Calculated properties

Within r2SCAN+rVV10, the band of the torsion of OH bonded to B (mixed with the skeletal bend at B bonded to three O; the lower in wavenumber of 2 such; 2 modes per cell) at the reacting site before the step B-O-H* + Hf(NMe2)4 → B-O-Hf(NMe2)3* + HNMe2 (earlier: BCl3 binds at O-H and loses Cl as HCl, then H2O replaces the grafted group's Cl with OH, releasing HCl (twice)) on SiO2(101) (α-cristobalite, 4.9 single silanols/nm²) (1.6 nm² supercell) (remark: less sure, as it couples to atoms that were held) is found to have a share of the assigned vibration in the band of 52 %.
Within r2SCAN+rVV10, the band of the antisymmetric Hf-N stretch of NH2 bonded to Hf (mixed with the rock of NH2 bonded to Hf; one mode per cell) at the reacting site after the step N-Hf(NH2)(NEtMe)2* + NH3 → N-Hf(NH2)2(NEtMe)* + HNEtMe (earlier: Hf(NEtMe)4 binds at N-H and loses NEtMe as HNEtMe, then NH3 replaces the grafted group's NEtMe with NH2, releasing HNEtMe) on β-Si3N4(0001) with 6.0 NH2 and 6.0 NH per nm² (1.5 nm² cell) (remark: the product may have lower forms; less sure, as it couples to atoms that were held) is found to have a share of the assigned vibration in the band of 71 %.